Computed values

optB86b-vdW predicts that a freestanding sheet of tantalum disulfide (parallel-stacked bilayer with S in the hollow position) has a N(E) within ~0.2 eV of E<sub>F</sub> of 0.743 states/eV per atom.

vdW-DF-cx predicts that a freestanding sheet of niobium disulfide (180°-twisted bilayer, S-on-Nb stacking) has a N(E) within ~0.2 eV of E<sub>F</sub> of 0.844 states/eV per atom.